SevenNet-0+D3(BJ) (machine-learned potential) gives As4CdGe2Mg (I-4) an average volume per atom of 25 A^3/atom.